{"compound": "Ta3NbFe4Co4Ga4", "space_group": "P-43m", "system": "-3% biaxial strain in the (111) plane", "method": "PBEsol", "magnetic moment per atom [μB/atom]": 0.25}
{"compound": "C2H5N3O3", "space_group": "Cc", "method": "OFR2", "theoretical E_g^dir [eV]": 3.376}
{"compound": "PuCd3", "space_group": "Pm-3m", "method": "PET-OMat-S (machine-learned potential)", "remark": "not the ground state", "mean atomic volume [Å³ per atom]": 25.9}
{"compound": "NbV₃O₁₀", "space_group": "P1", "system": "at p = 1.5 GPa", "method": "PET-MAD-S 1.6 (machine-learned potential)", "mean atomic volume [Å³ per atom]": 12.6}
{"compound": "B1 YN", "system": "+1.6% biaxial strain in (110), no Poisson relaxation", "method": "LDA", "E(ε) − E(0) [meV per atom]": 9.643, "mean biaxial stress (tension positive) [GPa]": 6.756}
{"compound": "33R-SiC", "method": "PBEsol", "average electron effective mass [m₀]": 0.48, "expt.": "SiC (alpha, wurtzite, P63mc): electron mass = 0.6 m_e (300 K)"}
{"compound": "LiLuNiPb", "space_group": "F-43m", "method": "PBEsol", "mean atomic volume [Å³ per atom]": 16.9}
{"compound": "Na₂Nb₂Se₃Te", "space_group": "P3m1", "method": "LDA", "directionally averaged hole effective mass (harmonic mean) [m₀]": 0.764}